Formula & Symmetry & Case & Theory & Electron affinity [eV] & experimental value \\
\hline
(11-20) ordered Mg0.5Cd0.5S0.5Se0.5 surface & R3m, rhombohedral & 8.3 Å thick & HSE & 3.58 & - \\
Sn3HfSe3S5 & - & nanosheet & GGA-PBE & 5.74 & - \\
(010) TiSiN2O surface & Cc, monoclinic & 5.8 Å thick & HSEsol & 2.89 & - \\
(100) CdSb-type ZnSb surface & - & 9.4 Å thick & PBE+D3 & 3.96 & - \\
(100) orthorhombic BaH2 surface & - & 9.9 Å thick & GGA-PBEsol & 2.04 & - \\
(11-20) TaAgO3 surface & R-3c, rhombohedral & 11.0 Å thick & GGA-PBEsol & 3.82 & - \\
MgO & Fm-3m & (001) surface, 6.3 Å film & r²SCAN & 1.29 & MgO (Fm-3m): electron affinity 1 eV \\
MoW2S6 & - & neutral S-site vacancy (V_{S}) (next to 2 Mo and 1 W) in a sheet, supercell size: 27 atoms & HSE06@PBE & 4.28 & - \\